{"formula": "wurtzite GaN with Sc on 50% of the cation sites", "case": "(0001) film at 0% biaxial strain, one quasi-random Ga24Sc24N48 cell, single domain", "xc": "r²SCAN+rVV10", "remark": "not checked against measurements", "elastic constant C11 [GPa]": 266, "elastic constant C12 [GPa]": 151, "elastic constant C13 [GPa]": 131, "elastic constant C33 [GPa]": 150, "elastic constant C44 [GPa]": 83}